ωB97X-D3(BJ) predicts that gaseous Mo(NH2O)(OH)Br2 has a permanent electric dipole moment (μ) of 5.10 D.
ωB97M-V without VV10//ωB97X-D3(BJ) gives gaseous P(OH)2 (name: dihydroxophosphorus) a magnitude of the dipole moment of 2.02 D.
PBE0-D3(BJ) predicts that gaseous GeCpMe3 has a magnitude of the dipole moment of 1.36 D, an E_HOMO of -6.15 eV, a calculated HOMO–LUMO gap of 5.80 eV, an E_ZPE of 507.4 kJ/mol, an entropy at 298 K and standard pressure of 452 J/(mol K) and a harmonic wavenumber of the strongest infrared band of 836 cm⁻¹.
ωB97M-V without VV10//ωB97X-D3(BJ) predicts that gaseous WCl5(NCO) (name: pentachloro(isocyanato)tungsten) has a magnitude of the dipole moment of 0.62 D.
ωB97M-V without VV10//ωB97X-D3(BJ) predicts that gaseous SiMe2(NHMe) (name: dimethyl(methylamido)silicon) has a magnitude of the dipole moment of 0.94 D.
scalar-relativistic r2SCAN gives a pair of neutral Sr and Cd atoms in vacuum (lowest-energy state found, μ > 0 for Cd(δ+) polarity) a dipole moment with the atoms 0.7 Å apart of -5.66 D, a dipole moment with the atoms 0.8 Å apart of -5.35 D, a dipole moment with the atoms 0.9 Å apart of -5.58 D, a dipole moment with the atoms 1 Å apart of -6.09 D, a dipole moment with the atoms 1.1 Å apart of -6.65 D and a dipole moment with the atoms 1.2 Å apart of -7.14 D.
scalar-relativistic r2SCAN predicts that a pair of neutral Mo and Pd atoms in vacuum (lowest-energy state found, μ > 0 for Pd(δ+) polarity) has a dipole moment with the atoms 2.2 Å apart of -0.92 D.
scalar-relativistic r2SCAN gives a pair of neutral Ne and Sc atoms in vacuum (lowest-energy state found, μ > 0 for Sc(δ+) polarity) a dipole moment with the atoms 2.6 Å apart of -1.26 D, a dipole moment with the atoms 2.8 Å apart of -1.00 D, a dipole moment with the atoms 3 Å apart of -0.76 D and a dipole moment with the atoms 3.25 Å apart of -0.52 D.
ωB97X-D3(BJ) predicts that gaseous Hf(OSi(OCH3)(OSiH3)2)(CH3O)2Cp has a permanent electric dipole moment (μ) of 2.46 D.
PBE0-D3(BJ) predicts that gaseous Sc(nPr)Cl2 has a magnitude of the dipole moment of 4.32 D, an E_HOMO of -7.05 eV, a calculated HOMO–LUMO gap of 5.49 eV, an E_ZPE of 247.0 kJ/mol, an entropy at 298 K and standard pressure of 402 J/(mol K) and a harmonic wavenumber of the strongest infrared band of 493 cm⁻¹.
PBE0-D3(BJ) gives gaseous AlBr a μD of 1.69 D, an E_HOMO of -6.93 eV, a calculated HOMO-LUMO gap of 5.15 eV, a ZPVE of 2.2 kJ/mol and an entropy S°(T) at T = 298 K of 240 J/(mol K).
scalar-relativistic r2SCAN gives a pair of neutral Sc and Se atoms in vacuum (lowest-energy state found, μ > 0 for Se(δ+) polarity) a dipole moment with the atoms 0.6 Å apart of -2.45 D, a dipole moment with the atoms 0.7 Å apart of -3.59 D, a dipole moment with the atoms 0.8 Å apart of -3.10 D, a dipole moment with the atoms 0.9 Å apart of -2.59 D, a dipole moment with the atoms 1 Å apart of -0.03 D and a dipole moment with the atoms 1.1 Å apart of -0.77 D.